formula; theory; remark; electronic reaction energy [eV]; reaction free energy with each gas at 1 bar (200 °C) [eV]; reaction free energy with each gas at 1 bar (300 °C) [eV]; reaction free energy with each gas at 1 bar (400 °C) [eV]
reaction 6 MoF5(g) → Mo(s) + 5 MoF6(g); RPBE//rev-vdW-DF2; this method missed its lab check, putting depositions too far uphill; -1.67; 0.55; 0.99; 1.43
reaction Ti(CH3CH(CH3)O)4(g) + 7/2 N2H4(g) → TiN(s) + 4 CH3C(CH3)O(g) + 6 NH3(g); rev-vdW-DF2; this method missed its lab check, putting depositions too far uphill; -2.39; -7.14; -8.02; -8.89